O3ScY (No. 194); r2SCAN; static εr 20.0 [experiment: O3ScY (amorphous): static permittivity 17 (film)]
CsNbSe4Tl2 (No. 121), keeping the RbTl2NbSe4 lattice; r2SCAN; static εr 14.6
ScSrTe3 (No. 12); r2SCAN; static εr 15.5
wurtzite SeZn, +1% strain along [11-20], no Poisson relaxation; PBEsol+U; static εr 9.9 [experiment: unstrained SeZn (F-43m): static permittivity 9.1 (unclamped)]
S3Y2 (No. 148), keeping the Sc2S3 lattice; r2SCAN; static εr 13.1
BeK4P2 (No. 166); r2SCAN; static εr 7.8
AlGa2PAs2 (I-4m2), +3% uniaxial strain along [100], other dimensions held; r2SCAN; static εr 12.1
Na2LiInBr2Cl4 (P1), -0.8% uniaxial strain along [100]; PBEsol; static εr 6.6
FSeZn (No. 5); PBEsol; static εr 7.0
AlSiCN (P3m1), -1.2% biaxial strain in the (0001) plane; r2SCAN; static εr 9.2
MgGeAs2O8 (C2/m), on the lattice of MgGeP2O8; r2SCAN; static εr 8.7
ordered Ta0.5Nb0.5CoSi (No. 115), +1.5% biaxial strain parallel to (001); PBEsol (remark: doubtful); static εr 31.9
ordered Ba0.5Ca0.5Se (No. 194); N12; static εr 12.8
HfS6Zr2 (No. 12); r2SCAN; static εr 33.8
Ba2GaNbO6 (Fm-3m); PBEsol; static εr 32.0
ordered CuAlS1.5Te0.5 (No. 5); r2SCAN; static εr 8.8
SrCu2S2 (I4/mmm); PBEsol (remark: doubtful); static εr 24.1
CdO8Sn3Zn (No. 8); r2SCAN; static εr 10.8
Cl6MgSn (No. 148); PBEsol; static εr 9.3
CaGeIn4O8 (R3m); r2SCAN; static εr 12.9
ZnInGaTe4 (I-4); r2SCAN (remark: doubtful); static εr 11.8
ordered BeZnS0.5Te1.5 (No. 115); r2SCAN; static εr 11.0
rock-salt RaSe (No. 225); PBEsol; static εr 13.9
Sr3Ca3SnS8 (R-3m), -1.5% uniaxial strain along [11-20]; r2SCAN; static εr 10.1
ordered InTe0.5S0.5 (No. 31), +1% strain applied along the [001] axis; r2SCAN; static εr 16.1
SrCa2SSe2 (Immm); r2SCAN; static εr 11.2
SrZrF6 (Cmme); r2SCAN+D3(BJ); static εr 10.4
SrGaScS4 (P4/nbm); r2SCAN; static εr 10.4
BaRhO6I (P312), +6.75% shear strain between [11-20] and [0001]; PBEsol; static εr 12.5
ordered KCaP0.5As0.5 (No. 99); PBEsol; static εr 15.6
InO4V (No. 141); r2SCAN (remark: doubtful: two programs disagree under PBEsol); static εr 20.3
As7P5Ru3 (No. 1), +2% strain applied along the [010] axis; PBEsol (remark: doubtful); static εr 26.2